Computed values

V3C [Pmmn]
functional: HSE06
theoretical band gap: 0.0 eV

AgGa₂Rh₂ [P4/mbm]
functional: LDA
theoretical band gap: 0.0 eV

I₆Rb₂Re [Fm-3m], (111) face, 13.0 Å thick layer
functional: TASK
remark: not the ground state
theoretical band gap: 2.2 eV

AuO [I4₁/a], (110) face, 12.0 Å thick layer
functional: PBEsol
theoretical band gap: 0.0 eV

Cl₂CoO₈ [R-3]
functional: r2SCAN+rVV10
theoretical band gap: 1.8 eV

Bi₂Sb₂Sc₂Te₉ [Cm], 2D sheet, 1 ML
functional: HSE03
theoretical band gap: 1.3 eV

Cu₂Hf [P6/mmm]
functional: optB86b-vdW
theoretical band gap: 0.0 eV

LaYNiCu [Amm2], (010) surface, 11.3 Å film
functional: HSE06
theoretical band gap: 0.0 eV